Calculated properties

gas-phase reaction cyclo[CH(SiCl3)CHCHCHCH] → cyclo[C(SiCl3)CHCHCHCH] + H by a collision-limit estimate on ωB97M-V//PBE0-D3(BJ) with Lindemann falloff (remark: not checked against measurements) → decadic logarithm of the maximum rate coefficient in s⁻¹ at 300 °C in 100 Pa of N$_2$ -14.2
gas-phase reaction CH3C(CH2)CH3 → CH3CCH2 + CH3 by a collision-limit estimate on ωB97M(2)//PBE0-D3(BJ) with Lindemann falloff (remark: not checked against measurements) → decadic logarithm of the maximum rate coefficient in s⁻¹ at 300 °C in 100 Pa of N$_2$ -19.1
gas-phase reaction RhCl3 → RhCl2 + Cl by a collision-limit estimate on CCSD(T)//PBE0-D3(BJ) with Lindemann falloff (remark: not checked against measurements; a ground state's spin is unsure; the program warned about an electronic state; the products need a change of spin) → decadic logarithm of the maximum rate coefficient in s⁻¹ at 300 °C in 100 Pa of N$_2$ -9.4
gas-phase reaction RuOF3 → RuF3 + O by a collision-limit estimate on CCSD(T)//PBE0-D3(BJ) with Lindemann falloff (remark: not checked against measurements) → decadic logarithm of the maximum rate coefficient in s⁻¹ at 300 °C in 100 Pa of N$_2$ -19.0
the gas-phase reaction Ir(Me-amd)(CO)2 → Ir(CO)2 + Me-amd, Me-amd: N,N'-dimethylacetamidinate by a collision-limit estimate on r²SCAN-D4//PBE0-D3(BJ) with Lindemann falloff (remark: not checked against measurements; spin-orbit coupling is treated only roughly) → decadic logarithm of the maximum rate coefficient in s⁻¹ at 300 °C in 100 Pa of N$_2$ -18.5
gas-phase reaction BHCl2 → BCl2 + H by a collision-limit estimate on ωB97M-V//PBE0-D3(BJ) with Lindemann falloff (remark: not checked against measurements) → decadic logarithm of the maximum rate coefficient in s⁻¹ at 300 °C in 100 Pa of N$_2$ -27.6
gas-phase reaction MoO2Br → MoOBr + O by a collision-limit estimate on ωB97M(2)//PBE0-D3(BJ) with Lindemann falloff (remark: not checked against measurements) → decadic logarithm of the maximum rate coefficient in s⁻¹ at 300 °C in 100 Pa of N$_2$ -42.5
gas-phase reaction SiI3OC(CH3)(CHC(CH3)(O)) → SiI2OC(CH3)(CHC(CH3)(O)) + I by a collision-limit estimate on r²SCAN-D4//PBE0-D3(BJ) with Lindemann falloff (remark: not checked against measurements) → decadic logarithm of the maximum rate coefficient in s⁻¹ at 300 °C in 100 Pa of N$_2$ 4.8
gas-phase reaction Ir(EtCp)(cod) → Ir(cod) + EtCp, cod: 1,5-cyclooctadiene by a collision-limit estimate on PBE0-D3(BJ) with Lindemann falloff (remark: not checked against measurements) → decadic logarithm of the maximum rate coefficient in s⁻¹ at 300 °C in 100 Pa of N$_2$ -21.0
gas-phase reaction Al(CH3CH(CH2)CH3)2Br → Al(CH3CH(CH2)CH3)Br + CH3CH(CH2)CH3 by a collision-limit estimate on ωB97M-V//PBE0-D3(BJ) with Lindemann falloff (remark: not checked against measurements) → decadic logarithm of the maximum rate coefficient in s⁻¹ at 300 °C in 100 Pa of N$_2$ -9.9
the gas-phase reaction Al(C2H5)2(EtCp) → Al(C2H5)(EtCp) + C2H5 by a collision-limit estimate on r²SCAN-D4//PBE0-D3(BJ) with Lindemann falloff (remark: not checked against measurements) → decadic logarithm of the maximum rate coefficient in s⁻¹ at 300 °C in 100 Pa of N$_2$ -4.3
gas-phase reaction AlH3(N(CH3)3) → AlH3 + N(CH3)3 by a collision-limit estimate on PBE0-D3(BJ) with Lindemann falloff (remark: not checked against measurements) → decadic logarithm of the maximum rate coefficient in s⁻¹ at 300 °C in 100 Pa of N$_2$ 4.2
the gas-phase reaction Ir(acac)3 → Ir(acac)2(CH3) + CH3C(O)CHCO, acac: acetylacetonate by transition-state theory on r²SCAN-D4//PBE0-D3(BJ) with Lindemann falloff (remark: the same calculation in ωB97M-V missed its lab check on main-group rates; a bond opens before this saddle, over an unknown barrier) → decadic logarithm of the maximum rate coefficient in s⁻¹ at 300 °C in 100 Pa of N$_2$ -17.7
gas-phase reaction CHICO → CHI + CO by a collision-limit estimate on ωB97M(2)//PBE0-D3(BJ) with Lindemann falloff (remark: not checked against measurements; a ground state's spin is unsure) → decadic logarithm of the maximum rate coefficient in s⁻¹ at 300 °C in 100 Pa of N$_2$ -11.7
gas-phase reaction TaBr5 → TaBr4 + Br by a collision-limit estimate on CCSD(T)//PBE0-D3(BJ) with Lindemann falloff (remark: not checked against measurements) → decadic logarithm of the maximum rate coefficient in s⁻¹ at 300 °C in 100 Pa of N$_2$ -7.7
the gas-phase reaction cyclo[CH2CH2CH2CH2CHCH] → cyclo[CH2CH2CHCH2CHCH] + H by a collision-limit estimate on CCSD(T)//PBE0-D3(BJ) with Lindemann falloff (remark: not checked against measurements) → decadic logarithm of the maximum rate coefficient in s⁻¹ at 300 °C in 100 Pa of N$_2$ -20.0